Task: estimate the TASK result for V_O near the a-Al2O3/a-InGa3Zn2O8 interface (2.6 Å into the amorphous InGa3Zn2O8 from interface 1) (remark: one site in one model; one charge is only metastable; the glass itself may hold the carrier; includes a wider rearrangement of the stack; a lower structure may be missing; the same calculation in HSE06 missed its lab check).
Answer: thermodynamic charge-state transition energy (+2/+1) measured from the valence band top of amorphous InGa3Zn2O8 2.93 eV

Task: estimate the TASK result for H_i point defect near the interface of a-HfO2 on a-InGa3Zn2O8 (3.8 Å into the amorphous HfO2 from interface 2, bonded to 1 O at charge +1, bonded to 3 Hf at charge -1) (remark: one site in one model; one charge is only metastable; includes a wider rearrangement of the stack; the same calculation in HSE06 missed its lab check).
Answer: thermodynamic charge-state transition energy (+1/-1) measured from the valence band top of amorphous InGa3Zn2O8 2.94 eV